First-principles data

1. NaLi₂Zr₃Rh₃Sn₃ (space group Imm2), P = 3 GPa: GGA-PBEsol (remark: without LO-TO splitting) highest optical phonon frequency at Γ 407 1/cm
2. TiNbCu₃Al₃ (space group P4mm): PET-OMAD-S (machine-learned potential) mean atomic volume 14.4 Å^3/atom
3. VTi₃ (space group Fm3̄m): DFT-LDA N(E) within ~0.2 eV of E_F 2.002 states/eV per atom, ⟨v_F⟩ 2.812 10⁵ m/s, maximum spin magnetic moment on a single atom 0.000 Bohr magnetons
4. Cd₄GeS₅ (space group I4/mmm), in the Cd₄SnS₅ lattice: PET-MAD-S 1.6 (machine-learned potential) lowest zone-centre optic mode frequency (negative when imaginary) -170.1 1/cm
5. Hf₂ScCu₃Al₆ (space group C2/m): PET-MAD-S 1.6 (machine-learned potential) mean atomic volume 15.8 Å^3/atom
6. InAl2GaAs2Sb2 (space group Pm), +1.5% biaxial strain in the (010) plane: GGA-PBEsol calculated band-gap energy 0.00 eV
7. scheelite-type BaMoO₄: DD-RSH-CAM calculated band-gap energy 7.43 eV; vs measured: optical gap 4.5 eV (scheelite, powder, ball-milled 5 h at 500 rpm, crystallite size 24 nm, UV-Vis absorption)
8. Rb3KI4 (space group Cmmm), -3% biaxial strain in the (001) plane, other dimensions held: r²SCAN lowest zone-centre optic mode frequency (negative when imaginary) 20.88 1/cm, mean clamped-ion dielectric constant 2.753, long-wavelength index of refraction (isotropic average) 1.659
9. ordered ZnS₀.₈Te₀.₂ (space group I4̄m2): r²SCAN directional harmonic mean hole mass ⟨1/m_h*⟩⁻¹ 0.476 m_0
10. CdZnIn₄O₈ (space group R3m): PET-MAD-S 1.6 (machine-learned potential) mean atomic volume 13.2 Å^3/atom
11. TiMo₂Pt₂Al₃ (space group P4mm): MACE-MPA-0 (machine-learned potential) C11 156.7 GPa, C12 172.7 GPa, C13 155.1 GPa, C33 297.1 GPa, C44 69.15 GPa
12. Ca₂SnS₃ (space group P3̄m1): DFT-LDA mean atomic volume 22.4 Å^3/atom
13. HfZrTi₂Ta₄Ge₄ (space group Amm2), P = 16 GPa: BEEF-vdW mean atomic volume 16.5 Å^3/atom
14. ZrAgZn2 (space group Fm-3m): r²SCAN lowest zone-centre optic mode frequency (negative when imaginary) 125.5 1/cm
15. CoPb₂ (space group I4/mcm): SCAN+rVV10 formation energy per atom 0.37 eV/atom
16. HfPd6Zn (space group P4/mmm), +0.75% biaxial strain in the (001) plane: GGA-PBEsol N(E) within ~0.2 eV of E_F 0.816 states/eV per atom, strain-induced change in total energy 0.831 meV/atom, mean in-plane stress σ_∥ (positive = tensile) 1.185 GPa